Simulation summary

HSE12s predicts that In7Sn2 (P-31m) (+1.6% biaxial strain in the (11-20) plane, other dimensions held) has a calculated bandgap energy of 0.00 eV.
r²SCAN+rVV10 gives SnZnS₂ (R3m) a calculated bandgap energy of 1.20 eV.
HSE06+D3 predicts that monoclinic NO2 (P21/c) (at 2 GPa) has a calculated bandgap energy of 4.23 eV.
optB88-vdW gives Cs2GeF2Cl4 (I4/mmm) (at 2 GPa) a calculated bandgap energy of 1.92 eV.
PBEsol predicts that zinc(II) selenide (R3m) has a calculated bandgap energy of 1.27 eV. As measured, ZnSe (F-43m) has a band gap of 2.67 eV (300 K, direct).
PBEsol gives Sc2RuPd (P4/mmm) (on the lattice of Sc2RuNi) a calculated bandgap energy of 0.00 eV.
HSE06+D3(BJ) gives WVS3Se (P3m1) (+0.5% biaxial strain in the (0001) plane) a calculated bandgap energy of 0.00 eV.
HSE06+D3 predicts that Al₂S₂IBr (Cm) (+3.6% [010]/[100] shear strain) has a calculated bandgap energy of 2.84 eV.
DD-r²SCANH predicts that GaAlN2 (R3m) (at 2 GPa) has a calculated bandgap energy of 4.71 eV.
LDA gives SO3 (P21/c) (+3% biaxial strain in the (010) plane, other dimensions held) a calculated bandgap energy of 5.52 eV.
B3LYP gives kesterite MgCu₂SnSe₄ (+4.5% [110]/[001] shear strain) a calculated bandgap energy of 1.17 eV.
GW (G0W0 from r²SCAN) gives K₂CaCl₄ (C2/m) a calculated bandgap energy of 8.17 eV.
HISS predicts that VTiSiC₃ (P3m1) (at a pressure of 6 GPa) has a calculated bandgap energy of 0.00 eV.
WC predicts that ScNbRu4 (F-43m) (on the lattice of ScNbCo4) has a calculated bandgap energy of 0.00 eV.
rVV10 predicts that SnPb₃F₄Br₄ (Cm) has a calculated bandgap energy of 2.41 eV.
B1WC predicts that sinoite (disilicon dinitride oxide) (+1.5% (001) biaxial strain) has a calculated bandgap energy of 6.30 eV.